Simulation summary

Sc3Ni in Cmcm, -3% biaxial strain in the (001) plane / r2SCAN / maximum distance from Sc to its first-shell neighbors: 2.591 Å / out-of-plane strain normal to (001): 2.841 %